At the r2SCANh level, orthorhombic K2LiNaTe4Zn2 (space group C222) (remark: doubtful: it includes the strain energy of another functional's geometry) shows a KLiZnTe2–KNaZnTe2 mixing energy (I-4m2 endmembers as reference) of -0.359 meV atom⁻¹.